According to PBEsol on rescaled r2SCAN geometries, an unsupported (100) film with a thickness of 1.04 nm, made of AlRu (Pm-3m) (7 atomic layers, Al-terminated on both sides, ordered N adlayer of 5.6 atoms/nm² on the top surface, T = 300 K, transport along [010]) (remark: not checked against measurements) has a width-normalised Sharvin conductance G_Sh/W of 7.97 G₀/nm, a ballistic conductance per unit cross-sectional area of 0.593 ×10¹⁵ S/m², a Sharvin conductance per unit area relative to the bulk value of 0.463, a fraction of bulk conductivity at the same constant scattering time of 0.473 and a ballistic conductance normalised by that of the bare film for the same transport direction of 0.735. According to ωB97M-V//r2SCAN+rVV10, the reaction HfCpCl3 → Hf(C5H5)Cl2* + Cl* (HfCpCl3 = trichloro(cyclopentadienyl)hafnium) on hydroxylated m-ZrO2(-111) slab carrying 4.5 bridging OH per nm² (1.33 nm² supercell) (remark: not checked against measurements) has a reaction energy to the adsorbed products, relative to the separated reactants of -3.46 eV. According to DFT-r2SCAN, a Zn atom (bonded to 5 O; 3.77 Å from the defect) at an O vacancy holding one H (charge -1; as H on metal; the missing O was bonded to 1 In, 1 Ga and 2 Zn; nearest metals Zn at 2.0 Å, In at 2.1 Å, Zn at 2.3 Å, Ga at 2.4 Å and Zn at 2.9 Å) in amorphous phase of In-Ga-Zn-O with 5:1:6 cation stoichiometry (remark: such values missed their lab check; a learned potential made the glass; it may ionize in a larger cell; metals trap two of the electrons, and in HSE06 such forms are almost never as stable as charge +1; the sign means little, as η is near 1) has a ⁶⁷Zn NMR quadrupolar coupling parameter C_Q of -23.0 MHz and a η (EFG) of 0.98. According to PBEsol ΔSCF on r2SCAN+rVV10 geometries, a Cl atom (in Cl2Sn; bonded to Sn, and to 2 Ni of the surface) of reacted SnCl4 (split into Cl2Sn (on Ni and Si) and 2 × Cl (on Si)) on bare Pnma-NiSi(010) (shortest cell edge along b) (at a coverage of 0.89/nm²) (remark: its lab check passed, but had no case like this; the thin slab distorts; the surface is metastable, as it has a lower form; other products may be lower) has an E_B(Cl 2p3/2) (E_F = 0, calibrated to one experimental line) of 198.32 eV. According to transition-state theory with Eckart tunneling on ωB97M-V//ωB97X-D3(BJ), the gas-phase reaction of Ru(CH2CHCHCH2)(CO)2 with SiH2Cl2 giving the oxidative-addition product RuH(CH2CHCHCH2)(SiHCl2)(CO)2 (remark: this method missed its lab check on rates; a far lower saddle may exist; may be far slower at low pressure) has a log10 of the fraction of collisions leading to reaction at 100 °C (high-pressure limit) of -8.3, a log10 of the fraction of collisions leading to reaction at 200 °C (high-pressure limit) of -7.8, a log10 of the fraction of collisions leading to reaction at 300 °C (high-pressure limit) of -7.4 and a log10 of the fraction of collisions leading to reaction at 400 °C (high-pressure limit) of -7.1. According to LAK on r2SCAN geometries, an In atom (bonded to 6 O; 3.12 Å from the defect) at interstitial H (charge -1; as a hydroxyl; nearest metals Zn at 2.4 Å, Zn at 2.4 Å, In at 2.6 Å, In at 2.7 Å and In at 2.9 Å) in amorphous phase of In-Ga-Zn-O with 3:1:2 cation stoichiometry (remark: such values missed their lab check, which had only other elements; a learned potential made the glass; the structure isn't a minimum in HSE06; it may ionize in a larger cell; metals trap two of the electrons, and in HSE06 such forms are almost never as stable as charge +1; includes a lasting rearrangement of the glass) has a C_Q (e²qQ/h) of ¹¹⁵In of 87 MHz. At the harmonic transition-state theory on r2SCAN+rVV10//rev-vdW-DF2 level, the reaction SiH2OH* → SiH2* + OH* on Si-terminated tetragonal WSi2(112) (remark: the same calculation in rev-vdW-DF2 missed its lab check on barriers) shows a log10(k_1/s⁻¹), forward step, T = 200 °C of 11.7, a log10(k_1/s⁻¹), forward step, T = 300 °C of 11.9, a log10(k_1/s⁻¹), forward step, T = 400 °C of 12.0 and a log10 of the reverse rate constant in s⁻¹ at 300 °C, per site at unit coverages of 7.6. According to scalar-relativistic ωB97M-V, the Mn–Os pair (neutral atoms, isolated) (lowest electronic state found, relative to the separated-atom limit) (remark: not checked against measurements) has a pair interaction energy at an interatomic distance of 0.3 Å of 10438.0 eV, a pair interaction energy at an interatomic distance of 0.35 Å of 6929.2 eV, a pair interaction energy at an interatomic distance of 0.4 Å of 4695.8 eV, a pair interaction energy at an interatomic distance of 0.45 Å of 3275.8 eV, a pair interaction energy at an interatomic distance of 0.5 Å of 2351.0 eV and a pair interaction energy at an interatomic distance of 0.6 Å of 1274.2 eV. According to ωB97M-V/SMD//B3LYP-D4, the oxidation of the Ga–As bond in the GaAs cluster model Ga(OH)2(H2O)-AsH2 by H2O2 in aqueous solution (no additional explicit water molecules, 1 M etchant, stepwise oxidation) (remark: this method missed its lab check; probably too high, as this functional overestimates saddles with a long O-O bond; includes the metal's uptake of water; the metal may hold too few waters) has a Gibbs energy of the second transition state relative to the separated reactants (Ga-O forms, As-O forms, Ga-As breaks, O-O breaks and 2 H transfers, 25 °C) of 125.6 kJ/mol. According to optB86b-vdW on r2SCAN geometries, Mo vacancy (V_Mo) diffusion in Mo2C (Pbcn) (self-diffusion, axes a < c < b, rich limits set by the pure elements or spontaneous vacancies, ignoring other compounds) (remark: the same calculation in r2SCAN missed its lab check; diffusion in real samples may be far faster) has a Q with thermal equilibrium vacancies (Mo-rich limit) of 5.26 eV and a Q with thermal equilibrium vacancies (C-rich limit) of 4.98 eV. At the LAK on r2SCAN geometries level, an O atom (bonded to 4 Ga at 1.95 to 2.22 Å) in non-crystalline Ga2O3 (non-defective cell, melt-quench realization 3) (remark: such values missed their lab check; a learned potential made the glass) shows a ¹⁷O quadrupole coupling constant (C_Q) of 4.39 MHz. According to r2SCAN+rVV10, polar orthorhombic (Pca21) ZrO2 with Y on 6.25% of the cation sites and Nb on 6.25% of the cation sites (stress-free, one quasi-random Zr28Y2Nb2O64 cell) has an average effective coordination number of Y of 6.8, an average bond length l_av of Y of 2.263 Å, an average effective coordination number of Zr of 6.7, an average bond length l_av of Zr of 2.146 Å, an average effective coordination number of Nb of 6.4 and an average bond length l_av of Nb of 2.043 Å. At the ωB97M-V//ωB97X-D3(BJ) level, gaseous SeF3 (name: selenium trifluoride) (remark: not checked against measurements) shows a vertical IE of 11.22 eV, a first adiabatic ionization energy of 8.77 eV, an E(neutral) − E(anion) with both at the neutral equilibrium geometry of 2.61 eV and a VDE (anion) of 3.53 eV. At the transition-state theory on ωB97M-V//r2SCAN+rVV10 level, the reaction CF3C2H4SH → C3H4F3S* + H* (by S-H scission, opening one of the surface's Si-N bonds) on amorphous Si3N4 with 4.3 NH2 and 4.3 NH per nm² (1.16 nm² cell, gas at 10 Pa) (remark: r2SCAN+rVV10 missed its lab check on sticking probabilities; its edge-sharing tetrahedra may be unusually reactive; one patch of a glass that a learned potential made; the product can fall back, so it assumes a further step that takes 1 s; the slab has a lower form; with estimated vibrations) shows a log10 of the net rate per site in s⁻¹ at 150 °C, ignoring competing reactions of -9.6, a log10 of the net rate per site in s⁻¹ at 250 °C, ignoring competing reactions of -10.6, a log10 of the net rate per site in s⁻¹ at 350 °C, ignoring competing reactions of -11.3 and a log10 of the net rate per site in s⁻¹ at 450 °C, ignoring competing reactions of -11.8. At the r2SCAN+rVV10 level, an N dangling bond (backed by two Si) near the interface of Si2N2O on Si(001) (4.7 Å into the amorphous Si2N2O from interface 2, total charge 0, reaction: N-H + H′2 → N-H′ + HH′) (remark: one path at one site in one model; not checked against measurements) shows an initial-state energy E_IS referenced to the isolated neutral passivated dangling bond and H2(g) of 0.69 eV, a ΔE_TS relative to a lone neutral passivated DB and H2 gas of 3.40 eV and a final-state energy E_FS measured from the neutral passivated site and gas-phase H2 at infinite separation of 0.69 eV. According to DD-RSH-CAM, C-site W (W_C) in 4H-SiC (substitutional site 2b, coordination number 4 with Si ligands, mean bond length at the site 1.88 Å) has a maximum stable charge state of 3 e and a minimum stable charge state of -1 e. At the HSE06 ΔSCF on r2SCAN+rVV10 geometries level, a Cl atom (bonded to Hf, and to Hf of the surface) of intact adsorbed HfCl4 on HfO2 (amorphous, 6.7 surface OH per nm²) (at a coverage of 0.84/nm²) (remark: its lab check passed, but had no case like this; one small patch, and a learned potential made the glass) shows a Cl 2p3/2 core-level binding energy (CLBE, from the surface's pre-adsorption vacuum level, aligned to one measured peak) of 203.23 eV. According to DFT-r2SCAN, hydrogen interstitial (H_i) in amorphous In2O3 (-1 charge, hydroxyl H on an O linked to In at 2.23, 2.26, 2.29 Å, next O at 2.15 Å from H) (remark: a learned potential made the glass; this method's wavenumbers just missed their lab check) has a harmonic ν(O-H) of 3623 cm-1, an O–H bond distance of 0.973 Å and a q_Bader(H) of 0.61 e. According to rev-vdW-DF2, the elementary step Ta(CH3)2Cl2* + * → Ta(CH3)2Cl* + Cl* on Al3Ta(110) with Al termination (remark: this method puts whole depositions too far uphill) has a reaction energy for separately adsorbed reactants and products of 0.26 eV. According to PBEsol ΔSCF on r2SCAN geometries, Pb on Al's site in alpha-Al2O3 (R-3c) (charge +1, atom: Al with 6 O at 1.84 to 2.02 Å, 2.9 Å from the defect) (remark: such values missed their lab check, which had only other elements) has a binding-energy shift of the Al 2p photoemission peak from its position in the defect-free material of 0.50 eV. At the transition-state theory on r2SCAN on r2SCAN+rVV10 geometries level, one Ar atom in organosilicate glass (SiCOH) with CH2 as a quarter of its bridges (modelled as Si32C16O48H32) (remark: not checked against measurements; the glass is a bond-switching model; may hold only below about 10^5 Pa; uncertain by an order of magnitude or more; a real film may be far more permeable) shows a decadic logarithm of the gas permeability coefficient in mol/(m s Pa), low-concentration limit, 25 °C, median of 5 model cells of -28.4. According to r2SCAN on r2SCAN+rVV10 geometries, a C atom (in C3H5O2; bonded to 2 H and 2 C) of reacted EtCOOH (split into C3H5O2 (on Ta) and H (on Ta)) on bare cubic TaN(100), distorted (coverage 0.65 per nm²) (remark: the thin slab distorts; the surface is metastable, as it has a lower form; other products may be lower; the hole is probably overscreened in this small cell) has a Bader atomic charge q(C) in the core-hole final state, hole charge counted of -1.06 e and a gain in QTAIM electron population of the adsorbate due to the core hole (exaggerates the charge transfer) of 0.51. According to DFT (LDA), Ba-doped, O-deficient tetragonal ZrO2 (P42/nmc) with Ba on 3.12% of cation sites and compensating vacancies on 1.56% of O sites (epitaxial constraint: polar phase (111), biaxial strain -2%, orientation of lowest energy for this phase, 1 SQS, Zr31BaO63) (remark: not checked against measurements; the tetragonal cell is distorted, and is tetragonal only on average) has a short lattice constant of the pseudocubic cell of 5.047 Å, an intermediate pseudocubic lattice constant of 5.052 Å and a longest pseudocubic lattice parameter of 5.135 Å. According to DFT-HSE06, C on O's site in α-quartz SiO2 (P3221) (charge +1, spin 1/2, about C1 symmetry) (remark: this charge is never the stable one) has a total spin-up minus spin-down population of the C atoms of 0.72 electrons, a total spin-up minus spin-down population of the O atoms of 0.22 electrons and a total spin-up minus spin-down population of the Si atoms of 0.06 electrons. According to PBE0-D3(BJ)//ωB97X-D3(BJ), the gas-phase dissociative electron attachment e⁻ + HfMe(NMe2) → Hf(NMe2) + CH3⁻ (remark: not checked against measurements; the spin-orbit correction may lower a closed shell slightly too much) has a thermochemical reaction threshold ΔE(0 K) of 3.04 eV. According to DFT-r2SCAN, a Ga atom (neighbours O at 1.83, 1.83 and 1.85 Å; nearest metal Zn at 2.88 Å; 1.82 Å from the defect) with the most spin in its sphere at an O vacancy (charge +1; the missing O was bonded to 1 In and 2 Ga; nearest metals Ga at 1.8 Å, Ga at 1.8 Å, In at 2.3 Å, Zn at 3.1 Å and Ga at 3.4 Å) in amorphous In-Ga-Zn oxide (In:Ga:Zn = 1:1:2) (remark: a learned potential made the glass; this form is never the stable one in HSE06) has a s-like net spin within the atom's PAW radius of 0.046 electrons, a p-projected spin density integrated over the atomic PAW sphere of 0.068 electrons and an on-site d spin population (PAW sphere) of 0.012 electrons. At the RPBE level, the Al adatom on Al-terminated L10 TiAl(100) (without reconstruction, thermodynamically most stable termination) (remark: not checked against measurements; uses lower magnetic states in which it wasn't relaxed) shows an effective formation energy E_f,eff at T = 300 °C, referenced to the stoichiometric bulk of 0.86 eV. According to optB88-vdW//r2SCAN+rVV10, the reaction EtSH → C2H5S* + H* (EtSH = ethanethiol) on clean Mo(110) (1.12 nm² supercell) (remark: not checked against measurements) has a reaction energy to the adsorbed products, relative to the separated reactants of -3.27 eV. At the r2SCAN+rVV10//PBE0-D3(BJ) level, the gas-phase reaction Co(EtCp)2 → Co(EtCp)(CH3) + cyclo[C(CH2)CHCHCHCH] (remark: not checked against measurements; a ground state's spin is unsure) shows a molar enthalpy of reaction at 298 K of 302.8 kJ/mol. According to RPBE//r2SCAN+rVV10, the reaction GeH3C4H9(g) → GeH2C4H9* + H* (dissociative adsorption) at two neighbouring rebonded atoms at a step's foot (bare Si and bare Si) on otherwise H-covered Si(001)-(2×1) with SB steps (rebonded) (4.73 nm² surface cell) (remark: not checked against measurements) has an energy of adsorption before reaction, with negative values for bound states of 0.04 eV and an energy of the product relative to the separated reactants of -2.04 eV. According to ωB97X-D3(BJ), gaseous VCl3(NMe2) (name: trichloro(dimethylamido)vanadium) has a maximum Hirshfeld N_α − N_β on one Cl atom of 0.03 and a dimethylamido ligand spin population from Hirshfeld analysis of -0.13. According to HSE06//r2SCAN+rVV10, the removal of one surface atom as H2O(g) on restructured hexagonal La2O3(0001) surface, hydroxylated with OH groups, onto which 6.7 HF per nm² have been adsorbed (1.20 nm² surface cell) (remark: not checked against measurements; a rebuilt layer, which a real surface needn't reach; an upper bound) has an energy cost of removal at the easiest site found, with any ligands abstracted from the surface of 1.02 eV.